Calculated properties

## CoAs$_{2}$O$_{6}$(10$\bar{1}$1) surface [P$\bar{3}$1m], film 12.1 angstroms in thickness
HISS results
remark: not the ground state
total magnetic moment per atom: 0.33 μB per atom

## FePt2Ga [I4/mmm], (100) surface, 7.8 Å film
LDA results
total magnetic moment per atom: 0.81 μB per atom

## Cs2RuCl6 [Fm-3m]
PBEsol results
total magnetic moment per atom: 0.22 μB per atom

## Mn-Rh compound Mn$_{5}$Rh [P$\bar{6}$2m], (10$\bar{1}$0) facet, film 3.8 angstroms in thickness
LDA results
remark: doubtful: the cells may differ in a second way, such as a distortion that only some of them made, so their differences needn't come from the stated change
total magnetic moment per atom: 2.59 μB per atom

## half-Heusler HoNiBi
HSE06 results
total magnetic moment per atom: 1.21 μB per atom

## Mn-Pt-Zn compound MnPt$_{2}$Zn$_{8}$ [Immm], (010) facet, film 3.5 angstroms in thickness
r²SCAN results
remark: not the ground state
total magnetic moment per atom: 0.41 μB per atom

## Mn-Ag-Al compound MnAgAl$_{2}$ [P4/mmm]
OFR2 results
total magnetic moment per atom: 0.61 μB per atom

## scandium manganese silicide (ScMnSi) [P4/nmm], (100) facet, film 5.6 angstroms in thickness
PBEsol results
total magnetic moment per atom: 0.57 μB per atom

## Co-Ni compound CoNi [P$\bar{3}$m1], (10$\bar{1}$1) facet, film 4.1 angstroms in thickness
PBEsol results
total magnetic moment per atom: 1.24 μB per atom

## orthorhombic YFeO3 [Pnma], (100) surface, 11.1 Å film
vdW-DF results
total magnetic moment per atom: 0.66 μB per atom

## Ti-V-W compound Ti$_{2}$V$_{2}$W$_{3}$ [R$\bar{3}$m], (10$\bar{1}$1) facet, film 7.5 angstroms in thickness
PBEsol results
total magnetic moment per atom: 0.26 μB per atom

## Co-Pt-Al compound Co$_{3}$Pt$_{2}$Al, (110)-cut slab, thickness ≈ 8 Å, indexed as {110} in the underlying tetragonal cell, Mn substituted for the outermost Al
SOGGA results
total magnetic moment per atom: 1.14 μB per atom